Computed values

the aqueous equilibrium [Hf(H3SiO4)(OH)3(H2O)2] + H4SiO4 ⇌ [Hf(H3SiO4)2(OH)2(H2O)2] + H2O, ligand, in any protonation state: silicate by r²SCAN-D4/SMD//B3LYP-D4 with 12 explicit outer waters (remark: not checked against measurements, and ωB97M-V/SMD's mean absolute error on binding constants is 1.8 log units) => log10 equilibrium constant (25 °C) 3.3
wurtzite GaN alloyed with La at 8.33% of the cation sites, (0001) layer biaxially strained by 0%, one quasi-random Ga$_{44}$La$_4$N$_{48}$ structure, one polar domain by LDA (remark: the same calculation in r2SCAN+rVV10 missed its lab check) => piezoelectric charge constant d$_{33}$,f of a clamped film, perpendicular to the film plane 2.92 pm/V
TiN(111) slab capped by a complete O plane in place of the next N plane, with one O–H bond per three capping O atoms, surface Ti atom (bonded to 3 O, and to O and C of the adsorbate; 0.7 Å above the adsorbate-free surface's top heavy atom) beside intact adsorbed hexafluoroacetylacetone (enol), areal coverage of 1.08 per square nanometer by RPBE ΔSCF on r²SCAN+rVV10 geometries (remark: its lab check passed, but had no case like this; an idealized termination; a bond of the surface opens) => Ti 2p3/2 core-level shift with respect to the substrate line 0.70 eV
H-covered Pd(111) at a coverage of 5.1 H atoms/nm², starting from the clean surface, periodic surface cell, 0.79 nm² in area by r²SCAN+rVV10 (remark: its electronic state is in doubt; r2SCAN+rVV10's magnetism here may be an artefact) => number of broken back bonds per cell 0.0
amorphous HfO$_2$ with an unpassivated surface, reaction Hf(HCOO)2* + HCOOH(g) → Hf(HCOO)3* + H* (on O) at a top Hf atom (originally bonded to 5 O), periodic surface cell, 1.19 nm² in area by RPBE//r²SCAN+rVV10 (remark: not checked against measurements; a state may be metastable; one patch of a glass that a learned potential made) => ligand-uptake reaction energy -0.21 eV
a-SiN:H ([H] = 20 at.%, cell composition Si$_{44}$N$_{62}$H$_{26}$), reaction Si-H + H2 → Si-H + H2 of one molecule with one Si-H bond, r(Si–H) = 1.47 Å, one bond selected for low E$_{product}$, attacked Si CN = 1 (H) + 3 (N), leaving H CN = 1 (Si) by transition-state theory on r²SCAN+rVV10 (remark: not checked against measurements; the glass is a bond-switching model; other bonds change too; no tunnelling or back reaction) => log₁₀ A (pre-exponential factor A in s⁻¹, with zero-point correction, 900 °C) 9.5
reaction chain-C6* → CCCCC* + C* on Al/Ni-terminated NiAl(110), chain-C6: a chain of bare carbon atoms by rev-vdW-DF2 => transition-state C–C bond length for the bond being broken 2.07 Å, imaginary frequency of the transition state (magnitude, rigid slab) 287 cm⁻¹, total net Bader charge of the adsorbed species in the TS geometry -3.51 e, ZPE difference between transition state and initial state -0.03 eV
amorphous In-Zn oxide (In:Zn = 1:2), O atom (bonded to 1 In and 2 Zn; 2.60 Å from the defect) at interstitial H (charge -1; as H on metal; nearest metals Zn at 1.6 Å, In at 1.9 Å, Zn at 2.7 Å, Zn at 2.8 Å and Zn at 2.8 Å) by HSE06 on r²SCAN geometries (remark: such values missed their lab check; a learned potential made the glass; the structure isn't a minimum in HSE06; usually not the lowest form at this charge) => ¹⁷O quadrupole coupling constant (C_Q) 3.55 MHz
Mg+Ti co-substituted rocksalt AlN (cation-site fractions: 8.33% Mg, 8.33% Ti), no applied stress, one SQS realization with cell contents Al$_{40}$Mg$_4$Ti$_4$N$_{48}$ by HSE06 on r²SCAN+rVV10 geometries (remark: this method missed its lab check) => calculated VBM–CBM gap (counting any defect levels) 2.4 eV
IGZO (space group P2/m), point defect P$_{O}$, ordered cation arrangement, O site bonded to 3 In and 1 Zn at 2.12 Å on average, net magnetization 1 μB (q = +4), 0 μB (q = +3) by HSE06 (remark: it has rearranged away from the named sites; one charge is never the lowest (negative U); an unsure charge correction; such values missed their lab check) => ΔE$_{rel}$ at q = +4, initial geometry q = +3 1.24 eV
a-Ga$_2$O$_3$, O atom (neighbours Ga at 1.83 Å (which has 4 O), Ga at 1.90 Å (4 O), Ga at 2.06 Å (5 O); 2.39 Å from the defect) at an O vacancy holding one H (charge +1; as H on metal; the missing O was bonded to 4 Ga; nearest metals Ga at 1.8 Å, Ga at 2.1 Å, Ga at 2.2 Å, Ga at 2.3 Å and Ga at 3.4 Å) by r²SCAN ΔSCF (remark: not checked against measurements; a learned potential made the glass; without the cell's charged background, about 0.2 eV higher per unit of positive charge) => O 1s XPS binding energy shift vs. the mean over O atoms in the defect-free film 0.38 eV
a-Al$_2$O$_3$ with OH coverage of 7.2 nm⁻², Cl atom (bonded to Hf; accepting an H bond from O) of intact adsorbed HfCp2Cl2, areal coverage of 0.90 per square nanometer by r²SCAN ΔSCF on r²SCAN+rVV10 geometries (remark: its lab check passed, but had no case like this; one small patch, and a learned potential made the glass; the surface is metastable, as it has a lower form) => Cl 2p3/2 core-level binding energy (CLBE, from the surface's pre-adsorption vacuum level, aligned to one measured peak) 203.06 eV
the gas-phase dissociation Mo(NH2)2⁻ → Mo(NH2) + NH2⁻ by ωB97M-V//ωB97X-D3(BJ) (remark: not checked against measurements; a structure keeps a stray imaginary mode) => dissociation energy D_0 3.47 eV
initially clean Si(111)-(2×2) adatom–rest-atom surface after adsorption of 7.8 H atoms per nm², reaction 1/2 H2(g) → H(surface), periodic surface cell, 1.53 nm² in area by rev-vdW-DF2//r²SCAN+rVV10 (remark: r2SCAN+rVV10 missed its lab check on metals; a rebuilt layer, which a real surface needn't reach) => mean reaction energy between zero coverage and this coverage -0.83 eV, mean energy of reaction for raising the coverage from 5.2 per nm² to this value -0.81 eV
CNH$_2$/TiSi(210) adsorption system (Si-terminated surface, crystal axes chosen so that b < c < a) by rev-vdW-DF2 => minimum bond length from adsorbed-species carbon to surface silicon 1.89 Å, minimum bond length from adsorbed-species carbon to surface titanium 2.04 Å, minimum bond length from adsorbed-species nitrogen to surface titanium 2.21 Å, carbon–nitrogen bond length in the adsorbate 1.42 Å, nitrogen–hydrogen bond length in the adsorbate 1.02 Å
aluminum nitride, point defect N$_{Al}$, net spin moment: 1 μB for charge -1, 2 μB for charge -2 by r2SCAN (remark: one vibration describes it poorly; from an extrapolated curve; such values missed their lab check) => Huang-Rhys parameter for charge state -2, from the relaxed geometry of charge state -1 100